Simulation summary

## NdMnSbO (P4/nmm), T = 600 K
r²SCAN results
frequency ω at which the normalized cumulative κL reaches 50%: 55 cm⁻¹
frequency ω at which the normalized cumulative κL reaches 90%: 322 cm⁻¹

## BiNiTaO6 (P42nm), at 600 K
r²SCAN+U results
frequency ω at which the normalized cumulative κL reaches 50%: 61 cm⁻¹
frequency ω at which the normalized cumulative κL reaches 90%: 208 cm⁻¹